Computed values

| formula | symmetry | functional | remark | RuCo2NiSi8–RuIr2NiSi8 mixing energy (Pmmm endmembers as reference) [meV per atom] |
|---|---|---|---|---|
| RuCoIrNiSi8 | Pmm2 | PBE | doubtful: it includes the strain energy of another functional's geometry | 2.744 |